We ran r2SCAN on RuLaSi2 [#63] and found that its formation energy is -0.88 eV/atom.
We ran r2SCAN on Al8PaLaC8 [#2] and found that its magnetic moment is 0.00 μB/atom.
When interstitial H in In7AsP6 [Cmc21] is calculated with r²SCAN+rVV10, against HSE06's band edges, the defect's donor level, below the conduction-band bottom is 0.25 eV, the defect's acceptor level, above the valence-band top is 1.07 eV, the defect's deepest level, from the nearer band edge is 0.25 eV and the formation energy of interstitial H⁺ at the valence-band top is 0.99 eV.
When Na2BH4Br [#88] is calculated with HSE06, the calculated least direct gap is 6.78 eV.